DFT results

MgVN2 in R-3m, ferromagnetic configuration; r²SCAN; magnetic moment per atom 0.24 μB per atom